DFT-LDA predicts that rutile vanadium dioxide (space group P42/mnm) has a mass density of 4.921 g/cm3, a mean nearest-neighbour distance of 1.884 Å, a cell length a of 4.534 Å, a unit-cell parameter c of 2.723 Å and an average of the 6 shortest interatomic distances from the V site of 1.891 Å. Experimentally, it has a density of 4.65 g/cm³ (tetragonal, theoretical density) and a = 4.53, c = 2.869 Å (rutile, high-temperature tetragonal phase).
r2SCAN meta-GGA predicts that InS (space group F-43m) has an electronic density of states near the Fermi level (within about 0.2 eV) of 0.572 states/eV per atom, a Fermi velocity averaged over the Fermi surface of 4.716 10⁵ m/s and an energy relative to the Pnnm phase of 381.2 meV per atom.
r2SCAN meta-GGA gives HfZr3N4 (space group C2/m) (+0.8% uniaxial strain along [010]) a cell length a of 10.69 Å, a cell parameter along the b axis of 3.254 Å, a unit-cell parameter c of 5.589 Å, a mass density of 8.812 g/cm3, a mean nearest-neighbour distance of 2.260 Å and a shortest bond length from Zr to its first coordination sphere of 2.290 Å.
PBE+D3(BJ) predicts that PbAs2Nb2O9 (space group I4/mmm) has a mass density of 6.522 g/cm3, a mean nearest-neighbour distance of 2.028 Å, a cell length a of 4.050 Å, a unit-cell parameter c of 21.32 Å and an average of the 4 shortest interatomic distances from the As site of 2.034 Å.
DFT (PBE) predicts that RuIr2Co3 (space group P3m1) has a mass density of 14.27 g/cm3, a mean nearest-neighbour distance of 2.535 Å, a cell length a of 2.674 Å, a unit-cell parameter c of 12.45 Å and an average of the 12 shortest interatomic distances from the Ir site of 2.688 Å.
DFT (PBEsol) predicts that Al3P2As (space group Imm2) has a longest center-to-vertex distance in the As coordination polyhedron of 2.454 Å.
TPSS predicts that In2Al2As3Sb (space group Pm) has a cell volume per atom of 28 Å3/atom.
DFT (PBEsol) gives CrTi6C4Nb (space group P-6m2) a spin polarization near E_F of 3.04 %.